{"compound": "RhOs₃La₂", "space_group": "P6₃/mmc, No. 194", "method": "DFT-LDA", "net spin moment [μ_B/atom]": 0.00}
{"compound": "MgLa₂Te₃Se", "space_group": "Pnma, No. 62", "method": "HSE", "net spin moment [μ_B/atom]": 0.00}